Computed values

Formula; Case; Theory; Remark; ΔG⦵ at 25 °C [kJ/mol]
aqueous conversion of [Cu(C2H3N3)(OH)] (linear, singlet, ligand bound by 1 ring N, protonated at ring N) to [Cu(C2H2N3)(H2O)] (linear, singlet, ligand bound by 1 ring N); "balanced by liquid water; ligand, in any protonation state: 1,2,4-triazole"; r2SCAN-D4/SMD//B3LYP-D4 with no outer waters; not checked against measurements; 5.9